| compound | case | theory | remark | log10(reaction probability per collision from the gas) at 300 °C, site blocking by the layer ignored |
|---|---|---|---|---|
| N₂H₄* → NH₂NH* + H* on EtCp-precovered Ru(101̄5) (1.8 EtCp/nm²) | supercell area of 1.69 nm² | harmonic transition-state theory on r2SCAN+rVV10//rev-vdW-DF2 | the same calculation in rev-vdW-DF2 missed its lab check on clean surfaces' barriers; any barrier to entering the layer is left out | 0.0 |
| N₂H₄* → NH₂NH* + H* on Mo(321) precovered with 9.0 CO/nm² | supercell area of 1.11 nm² | harmonic transition-state theory on r2SCAN+rVV10//rev-vdW-DF2 | the same calculation in rev-vdW-DF2 missed its lab check on clean surfaces' barriers; the layer has a lower arrangement that the search missed; counts from the reactant's rearranged layer; the search may have missed a lower arrangement of the layer; any barrier to entering the layer is left out | 0.0 |
| the reaction N2H4* → 2 NH2* on Ir(111) precovered with 1.9 (Cp) per nm² | 1.61 nm² cell | harmonic transition-state theory on RPBE//rev-vdW-DF2 | the layer has a lower arrangement that the search missed; any barrier to entering the layer is left out | -5.4 |
| reaction Rh(cod)(Cp)* → Rh(cyclo[CCH2CH2CHCHCH2CH2CH])(Cp)* + H* on Rh(211) precovered with 11.2 H per nm² | 1.78 nm² cell, cod: 1,5-cyclooctadiene | harmonic transition-state theory on optB88-vdW//rev-vdW-DF2 | the same calculation in rev-vdW-DF2 missed its lab check on clean surfaces' barriers; the barrier may be too high, as the path starts above the reactants' lowest state; may be too fast, as any rise to the separated fragments isn't counted | 0.0 |